First-principles data

According to HSE06-D3(BJ)//r2SCAN+rVV10, the ligand transfer F* + PCl3 → Cl* + PFCl2, which hands Cl to a top Si atom (originally bonded to 3 O and 1 F) on α-cristobalite SiO2(101), θ(F) = 4.9 nm⁻² (1.63 nm² surface cell) (remark: not checked against measurements) has an adsorption energy before reaction (negative if bound) of -0.40 eV, a reaction energy (from the separated reactants to the separated products) of 0.19 eV, a reaction energy (from the separated reactants to the adsorbed products, before desorption) of -0.07 eV and a desorption energy of the gaseous product of 0.26 eV.